Calculations on Cl substituting for Al at the Σ9 (221)[1-10] symmetric tilt grain boundary in CsCl-type RuAl (3.75 solute atoms per nm²) with r²SCAN + Landauer transport (remark: this method missed its lab check on pure metals' clean boundaries; may not be converged) yield an excess specific resistance relative to the clean boundary of 0.754 fΩ m², a specific resistance of 1.60 fΩ m², an average reflection probability R of 68.8 % and an areal Landauer conductance of 0.4292 ×10¹⁵ S/m². Calculations on polar orthorhombic (Pca21) ZrO2 with Al on 6.25% of the cation sites and Ta on 6.25% of the cation sites (stress-free, one quasi-random Zr28Al2Ta2O64 cell, single domain, axis 1 the long one and 3 along the polarization as counted from fluorite) with HSE06 (remark: not checked against measurements) yield a C44 of 83 GPa, a C55 of 57 GPa and a C66 of 103 GPa. With r²SCAN+rVV10, we obtain for bis(ethylcyclopentadienyl)ruthenium adsorbed on a full inhibitor layer of pivalic acid (bound by tBuCOOH → C5H9O2* + ½ H2; 3.9 per nm²), less one molecule per cell, on bare TiN(100) slab (1.78 nm² cell) (remark: its electronic state is in doubt) a closest-contact distance r_min from adsorbate H to inhibitor H of 2.17 Å, a precursor Ru height above the top non-hydrogen atom of the undisturbed layer of 3.0 Å and a total Bader charge of the adsorbed molecule of 0.01 e. With RPBE on rescaled rev-vdW-DF2 geometries, we obtain for Ti(0001) with one Ti atom 2.2 Å below the surface replaced by Br (remark: the same calculation in rev-vdW-DF2 missed its lab check on pure metals; magnetic, but relaxed without spin) a Br-for-Ti substitutional energy with μ(Br) = E(HBr, gas) − ½E(H₂, gas) and μ(Ti) = E(solid Ti) per atom of 1.80 eV and a ΔE_seg (this site minus the equivalent site at 4.5 Å depth) of 0.35 eV.